gaseous SiMe2(vinyl), name: dimethyl(vinyl)silicon
functional: binary-encounter-Bethe (BEB) theory on Hartree-Fock orbitals with an ωB97M-V threshold
remark: not checked against measurements
electron-impact ionization rate coefficient (Maxwellian electrons, kT = 2 eV): 8.4e-16 m³/s
electron-impact ionization rate coefficient (Maxwellian electrons, kT = 3 eV): 4.5e-15 m³/s
electron-impact ionization rate coefficient (Maxwellian electrons, kT = 5 eV): 2.3e-14 m³/s
electron-impact ionization rate coefficient (Maxwellian electrons, kT = 10 eV): 1.1e-13 m³/s